First-principles data

Task: estimate the rev-vdW-DF2 result for the band of the Si-Si stretch of SiH2 bonded to two Si (mixed with the Si-Si stretch of SiH3 bonded to Si; one mode per cell) at the reacting site before the step Si2H5* → SiH* + SiH4(g) (at two bonded surface atoms (Si-Si2H5 and Si-H)) on otherwise H-covered Si(110) (1.3 nm² cell).
Answer: average length of the stretching bonds 2.364 Å

Q: What does r2SCAN+rVV10 give for the band of the O-H stretch of weakly hydrogen-bonded OH bonded to Hf and Si (one mode per cell) at the reacting site after the step O-H* + O-Hf(OH)3* → (O)2Hf(OH)2* + H2O (earlier: HfCl4 binds at O-H and loses Cl as HCl, then H2O replaces the grafted group's Cl with OH, releasing HCl (three times)) on a-SiO2 with 4.1 surface OH sites per nm² (lateral cell size 1.5 nm²) (remark: one small patch, and a learned potential made the glass; the product may have lower forms)?
A: The average length of the stretching bonds is 0.969 Å, the Cartesian interatomic force constant along the bond is 45.9 eV/Å² and the H···O hydrogen-bond length is 2.55 Å.

Task: estimate the r2SCAN+rVV10 result for the band of the symmetric Ru-N stretch of NH2 bonded to two Ru (one mode per cell) at the reacting site before the step NH2* → NH* + H* (earlier: NH2 is adsorbed alone) on pristine Ru(0001) slab (lateral cell size 1.0 nm²).
Answer: average length of the stretching bonds 2.110 Å and Cartesian interatomic force constant along the bond 7.0 eV/Å²

Q: What does PBEsol give for the band of the antisymmetric Si-Cl stretch of Cl bonded to Si (one mode per cell) at the reacting site after the step N-H* + SiHCl3 → N-SiHCl2* + HCl on β-Si3N4(0001) (NH2: 6.0 nm⁻², NH: 6.0 nm⁻²) (lateral cell size 1.5 nm²) (remark: the product may have lower forms)?
A: The average length of the stretching bonds is 2.064 Å.